Computed values

## Hf6C5O (space group C2/m), (1 0 -1) surface, Hf6C5O-terminated, with Hf6C5O beneath
DFT-r2SCAN results
C surface-atom displacement along the outward normal, referenced to the slab center: -0.01 Å
O surface-atom displacement along the outward normal, referenced to the slab center: -0.04 Å

## FeCr2S4 (iron chromium sulfide) (space group C2/m), (2 0 -1) surface, S-terminated, with Cr beneath
DFT-r2SCAN results
S surface-atom displacement along the outward normal, referenced to the slab center: 0.01 Å

## dolomite-type SrSn(BO3)2, (10-14) surface, O-terminated, with O and B beneath
DFT-r2SCAN results
O surface-atom displacement along the outward normal, referenced to the slab center: -0.38 Å

## rubidium yttrium oxide (RbYO2) (space group R-3m), (0001) surface, terminated by half a plane of Rb, with O beneath
DFT-r2SCAN results
remark: The ionisation energy lies outside the usual range, so it may be wrong
Rb surface-atom displacement along the outward normal, referenced to the slab center: -0.30 Å

## Ba2Nb6O15(TeO3)2 (space group C2/m), (2 0 -1) surface, terminated by half a plane of O, with O beneath
DFT-r2SCAN results
O surface-atom displacement along the outward normal, referenced to the slab center: 0.30 Å

## GeAs4Se7 (space group P-3m1), (10-12) surface, Se-terminated, with AsSe beneath
r2SCAN+rVV10 results
Se surface-atom displacement along the outward normal, referenced to the slab center: -0.07 Å

## C3H6KO7P (space group P2_12_12_1), (1 0 0) surface, terminated by KHO (out of KHO2), with HO, HO (out of HC2O), half a plane of O, P, 2 C (out of HC2O), O, H, O (out of KHO2) and H2C beneath
r2SCAN+rVV10 results
O surface-atom displacement along the outward normal, referenced to the slab center: -0.07 Å
K surface-atom displacement along the outward normal, referenced to the slab center: -0.09 Å
H surface-atom displacement along the outward normal, referenced to the slab center: -0.03 Å

## V-Au compound VAu2 (space group Immm), (1 1 0) surface, VAu2-terminated, with VAu2 beneath
DFT-r2SCAN results
Au surface-atom displacement along the outward normal, referenced to the slab center: 0.05 Å
V surface-atom displacement along the outward normal, referenced to the slab center: -0.06 Å

## strontium gallium germanide (SrGaGe) (space group P6_3/mmc), (10-14) surface, GaGe-terminated, with GaGe and 4 Sr beneath
DFT-r2SCAN results
Ge surface-atom displacement along the outward normal, referenced to the slab center: -0.18 Å
Ga surface-atom displacement along the outward normal, referenced to the slab center: -0.29 Å

## La2(HPO3)3·H2O (space group C2/c), (1 0 0) surface, HO-terminated, with H beneath
DFT-r2SCAN results
O surface-atom displacement along the outward normal, referenced to the slab center: -0.14 Å
H surface-atom displacement along the outward normal, referenced to the slab center: -0.23 Å

## LaSiP3 (space group P2_1/c), (1 0 2) surface, La-terminated, with P beneath
DFT-r2SCAN results
La surface-atom displacement along the outward normal, referenced to the slab center: -0.17 Å

## lanthanum indium telluride (La3InTe2) (space group Immm), (1 0 3) surface, La3InTe2-terminated, with La3InTe2 beneath
r2SCAN+rVV10 results
La surface-atom displacement along the outward normal, referenced to the slab center: -0.13 Å
Te surface-atom displacement along the outward normal, referenced to the slab center: 0.15 Å
In surface-atom displacement along the outward normal, referenced to the slab center: 0.01 Å

## Eu2BiS4 (space group Pnma), (101) surface, ending in Bi over S and Eu
DFT-r2SCAN results
Bi surface-atom displacement along the outward normal, referenced to the slab center: 0.78 Å

## calcium cobalt tungsten oxide (Ca2CoWO6) (space group P2_1/c), (1 0 -1) surface, O-terminated, with O beneath
r2SCAN+U results
O surface-atom displacement along the outward normal, referenced to the slab center: -0.04 Å

## potassium aluminum bromide (KAl2Br7) (space group P2_1/c), (0 0 1) surface, terminated by Br (out of KBr3), with AlBr, Br, KBr2 (out of KBr3) and Br beneath
r2SCAN+rVV10 results
Br surface-atom displacement along the outward normal, referenced to the slab center: 0.03 Å

## strontium iridium oxide (Sr3IrO6) (space group P2_1/c), (0 1 0) surface, O-terminated, with O and SrO beneath
DFT-r2SCAN results
O surface-atom displacement along the outward normal, referenced to the slab center: -0.45 Å